Computed values

Task: estimate the r²SCAN+rVV10 result for a free-standing (010) film of 6 cation layers cut from polar orthorhombic (Pca21) HfO2 (polar axis c, with 2 H2O taken up on each face per 26 Å² cell) (remark: not checked against measurements).
Answer: change from the bulk in the spacing between cation layers 1 and 2 (counted from the surface, mean of both faces) -1.3 %, change from the bulk in the spacing between cation layers 2 and 3 (counted from the surface, mean of both faces) 0.0 % and change from the bulk in the spacing between cation layers 3 and 4 (counted from the surface, mean of both faces) -0.3 %

Q: What does r²SCAN+rVV10 give for a free-standing (100) film of 6 cation layers cut from monoclinic (P21/c) ZrO2 (with 1 × (O replaced by 2 F) on each face per 28 Å² cell) (remark: not checked against measurements)?
A: The change from the bulk in the spacing between cation layers 1 and 2 (counted from the surface, mean of both faces) is 0.9 %, the change from the bulk in the spacing between cation layers 2 and 3 (counted from the surface, mean of both faces) is 0.1 % and the change from the bulk in the spacing between cation layers 3 and 4 (counted from the surface, mean of both faces) is -0.2 %.

Q: What does r²SCAN+rVV10 give for a freestanding (011)-oriented Hf0.5Zr0.5O2 thin film 12 cation layers thick, cut from the ferroelectric orthorhombic Pca2_1 phase (polar axis [001], Hf planes alternating with Zr planes, 1×2 cell, 1 × (O²⁻ adsorbed on the + face, O²⁻ removed from the − face) per 75 Å² cell) (remark: not checked against measurements)?
A: The change from the bulk in the spacing between cation layers 1 and 2 (counted from the polarization's positive face) is -16.6 %, the change from the bulk in the spacing between cation layers 2 and 3 (counted from the polarization's positive face) is 4.8 %, the change from the bulk in the spacing between cation layers 3 and 4 (counted from the polarization's positive face) is -2.2 %, the change from the bulk in the spacing between cation layers 4 and 5 (counted from the polarization's positive face) is 0.6 %, the change from the bulk in the spacing between cation layers 5 and 6 (counted from the polarization's positive face) is -0.7 % and the change from the bulk in the spacing between cation layers 6 and 7 (counted from the polarization's positive face) is 0.4 %.